Computed values

Q: What does r2SCAN+rVV10 give for Cu2ZnNiTe4 (space group I-42m)?
A: The 3d-projected electron count per Cu site in the occupied bands is 9.7, the EF-referenced center of mass of the occupied Cu 3d partial DOS is -2.67 eV, the 3d-projected electron count per Zn site in the occupied bands is 10, the EF-referenced center of mass of the occupied Zn 3d partial DOS is -7.08 eV, the 3d-projected electron count per Ni site in the occupied bands is 8.8 and the EF-referenced center of mass of the occupied Ni 3d partial DOS is -2.03 eV.

Task: estimate the r²SCAN result for Tl2Sn2Si2O7 (space group P-3m1, no. 164).
Answer: 6s-projected electron count per Tl site in the occupied bands 1.8, Tl 6s-band center vs. VBM (occupied states) -3.42 eV, 6p-projected electron count per Tl site in the occupied bands 0.6, Tl 6p-band center vs. VBM (occupied states) -3.56 eV, 5s-projected electron count per Sn site in the occupied bands 1.4 and Sn 5s-band center vs. VBM (occupied states) -4.13 eV

Q: What does r2SCAN+U+rVV10 give for RbMgCoCl5 (space group C2/c)?
A: The 4p-projected electron count per Rb site in the occupied bands is 6.0, the Rb 4p-band center vs. VBM (occupied states) is -8.37 eV, the 3d-projected electron count per Co site in the occupied bands is 7.2, the Co 3d-band center vs. VBM (occupied states) is -2.70 eV, the 3p-projected electron count per Cl site in the occupied bands is 5.7 and the Cl 3p-band center vs. VBM (occupied states) is -1.57 eV.

Task: estimate the r²SCAN result for intermetallic Ti13Bi3 (space group Amm2, no. 38).
Answer: 3d-projected electron count per Ti site in the occupied bands 2.9, EF-referenced center of mass of the occupied Ti 3d partial DOS -1.19 eV, 6s-projected electron count per Bi site in the occupied bands 1.7, EF-referenced center of mass of the occupied Bi 6s partial DOS -11.86 eV, 6p-projected electron count per Bi site in the occupied bands 3.8 and EF-referenced center of mass of the occupied Bi 6p partial DOS -3.69 eV